DFT results

* SnSi4Ge2C in Cm, -1.5% biaxial strain in the (001) plane: HISS mean in-plane normal stress in the tension-positive convention -2.342 GPa